First-principles data

At the HSE06 on r2SCAN geometries level, slip by 1/3[2-1-10] on (0001) in SiC (P63mc) (4H polytype, in the shuffle set, under 3% compressive strain along the plane's normal, counting the work against that constant stress) (remark: not checked against measurements) shows an unstable SFE with both in-plane and out-of-plane relaxation of 4160 mJ/m².

At the transition-state theory on ωB97M-V//r2SCAN+rVV10 level, the reaction O-H* + Ru(tmm)(CO)3 → O-Ru(CO)3(tmm·H)* (Ru(tmm)(CO)3 = tricarbonyl(trimethylenemethane)ruthenium) at a full inhibitor layer of (tert-butyl)(dimethylamino)dimethylsilane (bound by SiMe2(tBu)(NMe2) + H* → SiC6H15* + C2H7N; 2.1 per nm²), less one molecule per cell, on amorphous SiO2 with 4.1×10¹⁴ OH/cm² (A = 1.45 nm², P = 10 Pa) (remark: not checked against measurements; from a constrained structure, not a true saddle; one patch of a glass that a learned potential made; the product can fall back, so it assumes a further step that takes 1 s; the slab has a lower form; with estimated vibrations) shows a log10 of the net rate per site in s⁻¹ at 150 °C, for this reaction in the absence of competing ones of -8.9, a log10 of the net rate per site in s⁻¹ at 250 °C, for this reaction in the absence of competing ones of -9.4 and a log10 of the net rate per site in s⁻¹ at 350 °C, for this reaction in the absence of competing ones of -10.2.

At the RPBE//r2SCAN+rVV10 level, the reaction Co(C5H5)(CO)* → Co(C5H5)* + CO* (further dissociation; following CoCp(CO)2 → Co(C5H5)(CO)* + CO*; the grafted Co is bonded to three Rh of the surface) on unpassivated Rh(111) surface (surface cell area 0.99 nm²) (remark: not checked against measurements; its electronic state is in doubt; r2SCAN+rVV10's magnetism here may be an artefact) shows an energy barrier of 0.03 eV and an activation energy of the reverse reaction of 0.31 eV.

According to transition-state theory with Eckart tunneling on PW6B95-D3(BJ)//ωB97X-D3(BJ), the gas-phase reaction Si(CH3)3(N(CH3)2) + HOSiH2OSiH2OH → Si(CH3)3(OSiH2OSiH2OH) + HN(CH3)2 (second reactant: a molecular model of a pair of neighbouring silanols; surface modeled: silica) (remark: not checked against measurements; a proton relay through the neighboring OH wasn't searched, and can be far lower; part of the path wasn't followed, so the barrier may be higher) has a log10 rate constant (cm3 molecule-1 s-1, 100 °C, high-P limit) of -21.2, a log10 rate constant (cm3 molecule-1 s-1, 200 °C, high-P limit) of -20.4, a log10 rate constant (cm3 molecule-1 s-1, 300 °C, high-P limit) of -19.9 and a log10 rate constant (cm3 molecule-1 s-1, 400 °C, high-P limit) of -19.6.

At the rev-vdW-DF2 level, an ordered monolayer of the phosphonic acid C12H11O3P (R-PO(OH)2 → RPO3H* + ½ H2, R = biphenyl-4-yl) on bare TiN(100) surface (molecules packed at 3.2 per nm², 2 to a cell) (remark: this kind of calculation missed its lab check; such tilts were far too large) shows a mean tilt angle θ of the tails relative to the surface normal of 39 degrees.

At the DFT-r2SCAN level, Ni substituting for Si at the metastable form of the coincidence interface of Si-terminated NiSi2(111) with O-terminated α-quartz SiO2(0001) (most stable site, antisite density one per 0.88 nm², cells matched 7:4 at the surfaces, in-plane twist 19.1°, SiO2 strains 2.4% and 2.4%) (remark: an idealized interface, with no sites tried inside the SiO2; the partner has distorted; the clean interface may be only metastable) shows a closest Ni-Si contact of the antisite atom of 2.36 angstrom, a d_min(Ni-Ni) from the antisite atom of 2.43 angstrom, a Bader partial charge of the Ni antisite defect atom of -0.15 e and a Voronoi volume at the Ni antisite site of 12.6 Å³.

According to harmonic transition-state theory on optB88-vdW//rev-vdW-DF2, the reaction Al(N(CH3)2)I2* → AlI2* + N(CH3)2* on Al/Sc-terminated Al3Sc(111) (remark: the same calculation in rev-vdW-DF2 missed its lab check on barriers) has a log10 of the rate constant of the forward reaction in s⁻¹ at 200 °C of 4.4, a log10 of the rate constant of the forward reaction in s⁻¹ at 300 °C of 6.1, a log10 of the rate constant of the forward reaction in s⁻¹ at 400 °C of 7.2, a log10 of the reverse rate constant in s⁻¹ at 300 °C, per site at unit coverages of 9.8 and a log10 γ at 300 °C, γ = reaction probability per gas-surface collision of 0.0.

According to DFT-r2SCAN, the (221) boundary between rutile TiO2 grains tilted symmetrically about [1-10] (remark: not checked against measurements; may depend on the cell's size) has an ideal fracture energy referenced to plain, relaxed crystal surfaces of 2.02 J/m2.

According to r2SCAN on HSE06 geometries, interstitial O next to interstitial O in monoclinic ZrO2 (P21/c) (charge +1, spin 1/2, about C1 symmetry, nucleus: O with 3 Zr at 2.06 to 2.14 Å and 1 O at 2.28 Å, 2.28 Å from the atom with the most spin) has an electric quadrupole interaction constant eQV_zz/h of O-17 of 1.15 MHz and a net unpaired spin inside the atomic Voronoi polyhedron of 0.118 electrons.

At the RPBE ΔSCF on r2SCAN+rVV10 geometries level, a surface Al atom (bonded to 6 Ni and 4 Al, and to Mo of the adsorbate; 0.1 Å above the adsorbate-free surface's top heavy atom; one of 2 alike) beside reacted Mo(CO)6 (split into C5MoO5 (on Al and Ni) and CO (on Ni)) on bare NiAl(110) surface (coverage 1.08 × 10¹⁴ cm⁻²) (remark: its lab check passed, but had no case like this; its calibration, in a metal, may not carry over; other products may be lower) shows an Al 2p3/2 BE (vs. E_F, one-point calibration to experiment) of 72.55 eV.

According to a collision-limit estimate on CCSD(T)//PBE0-D3(BJ), the gas-phase reaction GaCl2(NHEt) → GaCl2 + NHEt (remark: not checked against measurements) has a log10 of an upper bound on the high-pressure rate constant in s⁻¹ at 200 °C of -19.2, a log10 of an upper bound on the high-pressure rate constant in s⁻¹ at 300 °C of -12.5 and a log10 of an upper bound on the high-pressure rate constant in s⁻¹ at 400 °C of -7.8.

According to harmonic transition-state theory on optB88-vdW//rev-vdW-DF2, the reaction IrCp(CO)2* → Ir(cyclo[CCHCHCHCH])(CO)2* + H* on Ir(211) (remark: the same calculation in rev-vdW-DF2 missed its lab check on barriers; it probably has a faster way to split) has a log10 of the reverse rate constant in s⁻¹ at 300 °C, per site at unit coverages of 1.7 and a log10 γ at 300 °C, γ = reaction probability per gas-surface collision of 0.0.

According to harmonic transition-state theory on optB88-vdW//rev-vdW-DF2, the dissociation step *CCC → *C2 + *C on the (100) facet of CoSi terminated by both Co and Si (remark: the same calculation in rev-vdW-DF2 missed its lab check on barriers) has a log10 of the rate constant of the forward reaction in s⁻¹ at 200 °C of -0.3, a log10 of the rate constant of the forward reaction in s⁻¹ at 300 °C of 2.1 and a log10 of the rate constant of the forward reaction in s⁻¹ at 400 °C of 3.7.

At the rev-vdW-DF2 level, a van der Waals heterostructure of monolayer WS2 on polar monolayer Al2Se3 (α-In2Se3 structure) (2×2 top layer, 30° interlayer rotation, √3×√3 polar bottom layer strained to fit, its intrinsic dipole pointing to WS2 above its fourfold side) (remark: not checked against measurements) shows an interlayer cohesive energy of 16.31 meV/Å^2, a van der Waals gap (distance between facing atomic planes) of 3.420 angstrom and a voltage of the top-side vacuum with respect to the bottom-side vacuum of 1.698 V.

At the DFT-r2SCAN level, antipolar orthorhombic ZrO2 (Pbca) with 6.25% of the cations replaced by Gd and 3.12% of the anions by F (zero stress, one Zr30Gd2O62F2 special quasirandom structure (SQS)) (remark: not checked against measurements) shows a pseudocubic short-axis length of 5.068 angstrom, an intermediate-length cell edge in the pseudocubic setting of 5.128 angstrom and a largest pseudocubic lattice parameter of 5.291 angstrom.

According to r2SCAN+rVV10, the etch step (*Si)2(*SiF)Si• + CH2F2(g) → (*Si)2(*SiF)SiF + CH2F(g) (the dangling bond taking F from CH2F2) on dimerized Si(100)-(2×1) with one terminal Si-F bond per dimer atom (1.18 nm² supercell) (remark: its k-points omit Γ, so the gap may be too wide) has a lowest unoccupied eigenvalue of the reacted slab, referenced to the vacuum level, with no gas-phase products present of -5.35 eV.